Computed values

C2H6Cl5SeTa in Cmc21, No. 36, under an applied pressure of 2 GPa
functional: HSE06+D3
remark: doubtful
CBM effective mass: 3.67 mₑ

Pb2ScBiO6 in R-3, No. 148
functional: HSE12
calculated electronic band gap: 3.2 eV

Ga2Al4P5As in P3m1, No. 156, -1.5% isotropic strain within the (0001) plane
functional: HSE06
energy at which optical absorption first reaches 10 per micrometre: 3.863 eV
R at 589 nm: 24.00 %
index of refraction at 589 nm: 2.921
imaginary refractive index (589 nm): 0.000
index of refraction at 193 nm: 2.282
imaginary refractive index (193 nm): 2.940

BaTeBr in Immm, No. 71
functional: PET-OMAD-S (machine-learned potential)
remark: without LO-TO splitting
highest-frequency Γ mode without LO–TO splitting: 123 cm^-1

Ti3Fe2Co in Cm
functional: MACE-MPA-0 (machine-learned potential)
frequency of the lowest Γ-point optical mode (negative values denote imaginary frequencies): 111.3 cm^-1

Cd2HfZrN4 in Cmmm
functional: LDA
N(E) within ~0.4 eV of EF: 0.236 states/eV per atom

Ru7Al3 in C2/m, at 4 GPa
functional: r²SCAN
length of lattice vector a: 12.47 angstrom
lattice constant b: 4.297 angstrom
unit-cell parameter c: 5.170 angstrom
ρ: 9.761 g/cm^3
average nearest-neighbor distance ⟨dNN⟩: 2.540 angstrom
smallest first-neighbour distance of ruthenium: 2.518 angstrom

Yb2PdAuSb2 in P-4m2, No. 115
functional: HSEsol
average volume per atom: 24 A^3/atom

Co4Cu3 in I4/mmm
functional: GGA-PBEsol
length of lattice vector a: 2.503 angstrom
unit-cell parameter c: 24.17 angstrom
ρ: 9.350 g/cm^3
average nearest-neighbor distance ⟨dNN⟩: 2.426 angstrom
smallest first-neighbour distance of copper: 2.503 angstrom
maximum first-shell Cu–neighbour separation r_max: 2.519 angstrom

stannite Cu2ZnSiTe4
functional: B3LYP
calculated direct gap Eg,dir: 1.462 eV
experiment: band gap = 1.47 eV (stannite, 300 K, direct)

NaZr3O6 in Cm, No. 8
functional: GGA-PBEsol
average volume per atom: 13 A^3/atom

In4PAsSb2 in C2, No. 5
functional: PET-OMAD-S (machine-learned potential)
average volume per atom: 30 A^3/atom

copper zinc tin sulphide in Aem2, No. 39
functional: GGA-PBEsol
N(E) within ~0.4 eV of EF: 0.262 states/eV per atom

magnesium metaniobate in P-31m, No. 162, at the lattice parameters of MgV2O6
functional: r²SCAN
remark: doubtful: two programs disagree under PBEsol
hole conductivity effective mass (directional harmonic mean): 1.536 mₑ

BeZn3Se2Te2 in Pmm2, No. 25
functional: r²SCAN
CBM effective mass: 0.15 mₑ

HgCdSeTe in R3m, No. 160, at the lattice parameters of HgMgSeTe
functional: r²SCAN
remark: without LO-TO splitting
highest-frequency Γ mode without LO–TO splitting: 183 cm^-1

Zr4GeSSe9 in Cm, No. 8
functional: r²SCAN+D3(BJ)
ρ: 5.252 g/cm^3
average nearest-neighbor distance ⟨dNN⟩: 2.617 angstrom
length of lattice vector a: 22.98 angstrom
lattice constant b: 3.729 angstrom
unit-cell parameter c: 9.011 angstrom
lattice angle β of the conventional cell: 104.8 degrees

Mg2PbZnTe4 in Pm
functional: LDA
average volume per atom: 32 A^3/atom

Rb2TiBr5 in P4/mmm, No. 123
functional: r²SCAN
formation energy: -1.8 eV atom⁻¹

MgCo4Zn3 in P4/mmm, No. 123
functional: MACE-MPA-0 (machine-learned potential)
remark: doubtful: it relaxed to a cell whose proportions differ from the given one's by over 8%
B0: 122 GPa

Pb3HgSSe3 in Pm, No. 6
functional: HSE06
average volume per atom: 34 A^3/atom

ZrRuSi in P-62m, No. 189
functional: LAK
N(E) within ~0.2 eV of EF: 0.422 states/eV per atom

CaZrSiGeO7 in P1, No. 1, (001) plane strained biaxially by -2.4%, remaining dimensions unchanged
functional: SG4
strain energy Es: 14.72 meV/atom
⟨σ∥⟩ (tension positive): -7.273 GPa

GdCu2P2 in I4/mmm, No. 139
functional: HSE06
magnetization M: 1.4 Bohr magnetons per atom